| crystal | space group | theory | density of states within about 0.2 eV of the Fermi level [states/eV per atom] |
|---|---|---|---|
| In₄O₅Te | C2/m, monoclinic | r²SCAN+rVV10 | 0.085 |